Simulation summary

Formula & Space group & System & Theory & Remark & Result \\
\hline
V$_5$GaGe$_2$ & I4/mcm & - & PET-MAD-S 1.6 (machine-learned potential) & - & average volume per atom 13.7 Å³ per atom \\
Pt$_3$Sn$_4$ & C2/m & (001) surface, t$_{film}$ = 5.4 Å & mBEEF & - & E$_{vac}$ − E$_F$ 4.70 eV \\
ThCrS$_3$ & Pnma & (100) surface, t$_{film}$ = 3.5 Å & hybrid DFT (HSE06) & not the ground state & theoretical band gap E$_g$ 2.46 eV \\
Hf$_3$W$_3$C$_4$Si$_2$ & P3m1 & - & hybrid DFT (HSE06) & - & DOS within ~0.4 eV of E$_F$ 0.338 states/eV per atom \\
VFe$_6$Ir & P4/mmm & Ir$_{\mathrm{Fe}}$[0] (site 2 of 3), pure-element reservoirs, 32-atom supercell & DFT (PBEsol) & doubtful & E$_f$ 0.00 eV \\
FeCo$_5$Al$_6$ & Cmmm & Al$_{\mathrm{Co}}$[0] (site 3 of 3), pure-element reservoirs, 36-atom supercell & hybrid DFT (HSE06) & doubtful: it includes the strain energy of another functional's geometry & E$_f$ 1.78 eV \\
Zr6In4AlGa & I4/mmm & - & DFT (r2SCAN) & - & density 7.292 g cm⁻³; nearest-neighbor distance averaged over all atoms 3.030 Å; unit-cell edge length a 4.398 Å; c 25.98 Å; average distance between Al and its 12 nearest neighbours 3.004 Å; average distance between Ga and its 12 nearest neighbours 3.004 Å \\
ScIn2AlN4 & R3m & (11-20) surface, 4.7 Å film & WC & - & E$_{vac}$ − E$_F$ 4.26 eV \\
LaPdZnGe$_2$ & I-4m2 & Ni$_{\mathrm{Zn}}$, sublattice concentration 1/5 & hybrid DFT (HSE06) & - & DOS within ~0.4 eV of E$_F$ 0.272 states/eV per atom \\
CuGe$_2$As$_3$ & Imm2 & (010) surface, t$_{film}$ = 11.8 Å & DFT (r2SCAN) & - & DOS within ~0.2 eV of E$_F$ 0.171 states/eV per atom \\
Ca6IrAg5 & C2/m & Cd substituting for Ag (next to 8 Ca), 1 in 15 & DFT-LDA & doubtful: it includes the strain energy of another functional's geometry & substitutional energy 0.03 eV \\
HgGaSbTe & R3m & (11-20) surface, t$_{film}$ = 4.4 Å & N12-SX & - & theoretical band gap E$_g$ 1.80 eV \\